Computed values

r2SCAN gives Ti2NiB2 in Cmmm, orthorhombic a G-modulus of 151 GPa, a modulus of elasticity of 366 GPa, a Poisson's ratio of 0.21, a ρ_calc of 5.59 g/cc, a K of 213 GPa and a universal anisotropy index A^U of 0.32. r2SCAN+rVV10 gives LaScTe3 in Pnma, orthorhombic a G-modulus of 25.4 GPa, a modulus of elasticity of 65.3 GPa, a Poisson's ratio of 0.28, a ρ_calc of 5.97 g/cc, a K of 49.3 GPa and a universal anisotropy index A^U of 0.48.